[PBEsol on r2SCAN geometries] Ti5Si3 (space group P63/mcm), dissolved Mo, rich limits set by the pure elements or spontaneous vacancies, ignoring other compounds (remark: the same calculation in r2SCAN missed its lab check; this route is in doubt): Q (V_Ti mechanism, equilibrium, Ti-rich, from the most stable site) = 6.06 eV, equilibrium activation energy for diffusion by the Ti vacancy mechanism, relative to its most stable site (Si-rich limit) = 4.72 eV